Simulation summary

* LaSeF (P63/mmc), +1% biaxial strain in the (0001) plane: PBEsol volume per atom 20.7 Å³/atom